Calculated properties

[hybrid DFT (HSE06)] O interstitial in an amorphous In-Zn mixed oxide (In:Zn = 1:3 by moles of metal), at a site where it rests at charge 0 as a peroxide ion, with O bonded to Zn at 2.00 Å, Zn at 2.08 Å, Zn at 2.22 Å, and O bonded to Zn at 2.04 Å, In at 2.13 Å, Zn at 2.13 Å (remark: a learned potential made the glass; not checked against measurements, and a related check on crystals missed; one site in one model): transition level above valence band (0/-2) = 1.37 eV